First-principles data

We ran DFT (r2SCAN) on the Sc$_{3}$S$_{2}$ (01$\bar{1}$5) surface [R$\bar{3}$m, rhombohedral] (Sc-terminated, with S, Sc and S beneath) and found that its change in distance of the outermost Sc atoms from the slab midplane on relaxation is -0.26 Å.
We ran DFT (r2SCAN) on the PdNa$_{2}$F$_{4}$ (001) surface [P2$_{1}$/c, monoclinic] (F-terminated, with Na beneath) and found that its change in distance of the outermost F atoms from the slab midplane on relaxation is -0.02 Å.
When the ErTlS$_{2}$ (10$\bar{1}$4) surface [R$\bar{3}$m, rhombohedral] (S-terminated, with TlEr beneath) is calculated with r²SCAN+rVV10, the change in distance of the outermost S atoms from the slab midplane on relaxation is -0.08 Å.
We ran DFT (r2SCAN) on a (0001) slab of barium hydride nitride (Ba$_{2}$NH) [R$\bar{3}$m, rhombohedral] (terminated by half a layer of H, with Ba beneath) and found that its change in distance of the outermost H atoms from the slab midplane on relaxation is -0.50 Å.
We ran DFT (r2SCAN) on a (100) slab of cobalt(II,III) sulfide (Co$_{3}$S$_{4}$) [Fd$\bar{3}$m, cubic] (terminated by half a layer of Co, with 2 S beneath) and found that its change in distance of the outermost Co atoms from the slab midplane on relaxation is -1.90 Å.
We ran r²SCAN+U on the wolframite nickel(II) tungstate (110) surface (O-terminated, with O beneath) and found that its change in distance of the outermost O atoms from the slab midplane on relaxation is 0.11 Å.
We ran DFT (r2SCAN) on the CsCl-type CdLu (111) surface [Pm$\bar{3}$m, cubic] (terminated by half a layer of Cd, with Lu beneath) and found that its change in distance of the outermost Cd atoms from the slab midplane on relaxation is -0.22 Å.
We ran DFT (r2SCAN) on the Al$_{8}$Fe$_{4}$Zr (110) surface [I4/mmm, tetragonal] (terminated by half a layer of Fe, with 2 Al beneath) and found that its change in distance of the outermost Fe atoms from the slab midplane on relaxation is -0.15 Å.